First-principles data

| Formula | Functional | Remark | d_min(Al–Ru), adsorbate Al to surface Ru [angstrom] | Shortest bond between an Al atom of the adsorbate and an Al atom of the surface [angstrom] | d_min(C–Ru), adsorbate C to surface Ru [angstrom] | d_min(C–Al), adsorbate C to surface Al [angstrom] | Longest Al–C bond in the adsorbed species [angstrom] | Largest C-C bond length inside the adsorbate [angstrom] |
|---|---|---|---|---|---|---|---|---|
| Al(EtCp)(CH3)2 adsorbed on Al/Ru-terminated RuAl(110) | rev-vdW-DF2 | an adsorbate's ring lies on the surface, and has nearly left its metal | 2.56 | 2.59 | 2.24 | 2.53 | 2.08 | 1.54 |